{"compound": "monoclinic HfO2", "space_group": "P21/c", "system": "vacancy of Hf, net spin 0 μB at charge -2 and 1 μB at charge -3, in a metastable form at charge -2", "method": "HISS", "remark": "one charge is never the lowest (negative U); a lower electronic state was found; the carrier changes its orbital on the way; one vibration describes it poorly; the host also self-traps holes; such barriers missed their lab check, and real ones can be far lower", "classical capture barrier from the configuration-coordinate curves (hole capture at charge -3) [eV]": 0.20, "Marcus capture barrier (hole capture at charge -3) [eV]": 0.20}